DFT results

With r2SCAN meta-GGA, we obtain for EuFe₄Sb₁₂ in Im3̄ a vibrational free energy at 50 K of 26 meV/atom, a vibrational free energy at 100 K of 22 meV/atom, a vibrational free energy at 200 K of -1 meV/atom, a vibrational free energy at 298 K of -34 meV/atom, a vibrational free energy at 600 K of -179 meV/atom and a vibrational free energy at 1000 K of -432 meV/atom.
Calculations on Mg₁₄NiVO₁₆ in P4/mmm with r²SCAN+U yield a vibrational free energy at 50 K of 73 meV/atom, a vibrational free energy at 100 K of 73 meV/atom, a vibrational free energy at 200 K of 68 meV/atom, a vibrational free energy at 298 K of 57 meV/atom, a vibrational free energy at 600 K of -11 meV/atom and a vibrational free energy at 1000 K of -158 meV/atom.
With r2SCAN meta-GGA, we obtain for Ba₄PtO₆ in R3̄c a vibrational free energy at 50 K of 45 meV/atom, a vibrational free energy at 100 K of 42 meV/atom, a vibrational free energy at 200 K of 26 meV/atom, a vibrational free energy at 298 K of 2 meV/atom, a vibrational free energy at 600 K of -114 meV/atom and a vibrational free energy at 1000 K of -325 meV/atom.
With r²SCAN+rVV10, we obtain for SrMgTe2 in R-3m a vibrational free energy at 50 K of 20 meV/atom, a vibrational free energy at 100 K of 14 meV/atom, a vibrational free energy at 200 K of -13 meV/atom, a vibrational free energy at 298 K of -52 meV/atom, a vibrational free energy at 600 K of -215 meV/atom and a vibrational free energy at 1000 K of -491 meV/atom.
With r2SCAN meta-GGA, we obtain for Ga2Al3O8 in C2/m a vibrational free energy at 50 K of 80 meV/atom, a vibrational free energy at 100 K of 80 meV/atom, a vibrational free energy at 200 K of 74 meV/atom, a vibrational free energy at 298 K of 63 meV/atom, a vibrational free energy at 600 K of -6 meV/atom and a vibrational free energy at 1000 K of -150 meV/atom.
Calculations on Ag₂CdSiTe₃S in Cm with r²SCAN+rVV10 yield a vibrational free energy at 50 K of 25 meV/atom, a vibrational free energy at 100 K of 17 meV/atom, a vibrational free energy at 200 K of -11 meV/atom, a vibrational free energy at 298 K of -51 meV/atom, a vibrational free energy at 600 K of -214 meV/atom and a vibrational free energy at 1000 K of -490 meV/atom.
With r²SCAN+U, we obtain for vanadium sesquioxide in Iba2 a vibrational free energy at 50 K of 72 meV/atom, a vibrational free energy at 100 K of 72 meV/atom, a vibrational free energy at 200 K of 66 meV/atom, a vibrational free energy at 298 K of 54 meV/atom, a vibrational free energy at 600 K of -18 meV/atom and a vibrational free energy at 1000 K of -169 meV/atom.
Calculations on Cs2LiGaF6 in P-3m1 with r2SCAN meta-GGA yield a vibrational free energy at 50 K of 43 meV/atom, a vibrational free energy at 100 K of 39 meV/atom, a vibrational free energy at 200 K of 21 meV/atom, a vibrational free energy at 298 K of -6 meV/atom, a vibrational free energy at 600 K of -129 meV/atom and a vibrational free energy at 1000 K of -350 meV/atom.